Computed values

Compound	Case	Theory	Remark	²⁵Mg isotropic hyperfine coupling constant [MHz]	Axial component b of the ²⁵Mg hyperfine tensor (A_∥ = A_iso + 2b) [MHz]
rock salt MgO	defect pair of a hydrogen interstitial defect and gallium substituting for magnesium, charge -1, spin 1/2, about C3v symmetry, nucleus: Mg with 1 H at 1.84 Å and 6 O at 2.11 to 2.25 Å, 2.88 Å from the atom with the most spin, mean of 3 alike	HSE06 hybrid DFT	this charge is never the stable one; the isotropic part lacks core polarization	-1.62	-0.39